Calculated properties

Formula; Symmetry; Functional; Remark; Calculated onset above band gap [eV]; Onset of direct absorption at 10 per μm [eV]; Direct absorption at 589 nm [per μm]; Efficiency of an ideal solar cell 0.5 μm thick by direct absorption [%]
sodium barium thorium telluride Na2BaThTe4; P2/m; r²SCAN+rVV10 shifted to the HSE06 gap; -; 0.78; 2.77; 0.19; 10.3
silver gold aluminum telluride AgAuAl2Te4; I-42m; r²SCAN+rVV10 shifted to the HSE06 gap; -; 0.07; 2.15; 8.5; 29.4
thallium telluride Tl2Te3; C2/c; r²SCAN+rVV10 shifted to the HSE06 gap; -; 0.21; 1.59; 59; 24.1
K3SbSm2Te6; C2/m; r²SCAN+rVV10 shifted to the HSE06 gap; 4f levels left out; 0.12; 2.54; 0.00; 11.7
B2La3N5; P2_1/c; r²SCAN shifted to the HSE06 gap; -; 0.44; 3.04; 0.00; 12.1
rubidium manganese tin chloride RbMnSn2Cl8; P-1; r²SCAN+U+rVV10 shifted to the HSE06 gap; -; 0.14; 2.50; 8.3; 27.3
scandium tin selenide Sc2SnSe4; C2/m; r²SCAN+rVV10 shifted to the HSE06 gap; -; 0.79; 2.25; 6.6; 9.7
AsScSe; Pnma; r²SCAN shifted to the HSE06 gap; -; 0.69; 1.36; 30; 6.6